First-principles data

LiAgAuSn (F-43m) | r²SCAN | ΔE_f -0.26 eV/atom
magnetite (Fe3O4) (No. 227) | PBEsol | ΔE_f -1.34 eV/atom [experimental value: formation enthalpy -1118.4 kJ/mol (magnetite, α, 298 K)]